DFT results

## monoclinic NbMoAs₃ (space group C2/m, No. 12), under biaxial strain of -0.8% in the (100) plane
r2SCAN results
lattice constant a: 13.90 Å
lattice constant b: 3.277 Å
lattice constant c: 9.968 Å
density: 7.517 g/cm³
mean distance to the nearest neighbour: 2.522 Å
shortest distance from Mo to its first shell of neighbours: 2.502 Å

## orthorhombic ordered Al₀.₅Ga₀.₅ (space group Amm2, No. 38)
r2SCAN results
lattice constant a: 8.640 Å
lattice constant b: 2.793 Å
lattice constant c: 8.707 Å
density: 4.585 g/cm³
mean distance to the nearest neighbour: 2.749 Å
shortest distance from Ga to another atom: 2.742 Å